LDA gives orthorhombic PbPd3S4 in Pmmm a cell volume per atom of 20.4 Å^3/atom.
PBE gives trigonal CuInSn in P3m1 a density of states within about 0.2 eV of the Fermi energy of 0.344 states/eV per atom and a Fermi velocity averaged over the Fermi surface of 10.60 10⁵ m/s.